| formula | case | method | remark | energy of reactive adsorption from the gas phase, negative for exothermic adsorption [eV] |
|---|---|---|---|---|
| HfCp(NMe2)3 adsorbed on α-quartz SiO2(0001) with 9.7 geminal silanols per nm² | coverage 0.70 per nm², reacted: HfC11H25N3 (with H2 from the surface, on O) | HSE06-D3//r²SCAN+rVV10 | the same calculation in r2SCAN+rVV10 missed its lab check; other products may be lower | -1.96 |
| H₂O₂/Si(100)-p(2×2), clean surface with buckled dimers | coverage 0.85 per nm², reacted: split into 2 × OH (on Si), 1 O-O bond opened | rev-vdW-DF2//r²SCAN+rVV10 | the same calculation in r2SCAN+rVV10 missed its lab check; other products may be lower | -6.47 |